{"compound": "WOF4 (tungsten oxytetrafluoride)", "space_group": "I4, No. 79", "method": "rev-vdW-DF2", "remark": "not checked against measurements; has imaginary modes", "harmonic free energy of formation at 200 °C from solid W and O2 gas at 1 bar and F2 gas at 1 bar [eV per atom]": -2.355, "harmonic free energy of formation at 300 °C from solid W and O2 gas at 1 bar and F2 gas at 1 bar [eV per atom]": -2.290, "harmonic free energy of formation at 400 °C from solid W and O2 gas at 1 bar and F2 gas at 1 bar [eV per atom]": -2.227}
{"compound": "Co2P", "space_group": "Pnma", "method": "RPBE//rev-vdW-DF2", "remark": "not checked against measurements; a lower electronic state may exist", "ΔG_f at T = 200 °C (harmonic, reference states: solid Co, black P) [eV per atom]": -0.463, "ΔG_f at T = 300 °C (harmonic, reference states: solid Co, black P) [eV per atom]": -0.462, "ΔG_f at T = 400 °C (harmonic, reference states: solid Co, black P) [eV per atom]": -0.460}